DFT results

When Sn₂Si₂SSe₇ in P1, #1 is calculated with r2SCAN+D3(BJ) (remark: doubtful), the hole effective mass m_h* harmonically averaged over directions is 0.741 mₑ.
We ran DFT-PBE on GaAlAsSb in P3m1 and found that its hole effective mass m_h* harmonically averaged over directions is 0.138 mₑ.
When Ga₁₂TeS₅Se₆ in P31m, #157 is calculated with PBE+D3(BJ), the hole effective mass m_h* harmonically averaged over directions is 0.283 mₑ and the alloy formation enthalpy from the P6̄m2 parent compounds Ga₂TeSe and Ga₂SSe is -1.522 meV per atom.
When Hg₆MgZnS₆Se₂ in Cm, #8 is calculated with DFT-r2SCAN, the hole effective mass m_h* harmonically averaged over directions is 0.155 mₑ and the alloy formation enthalpy from the Pm parent compounds Hg₃ZnS₃Se and Hg₃MgS₃Se is 0.407 meV per atom.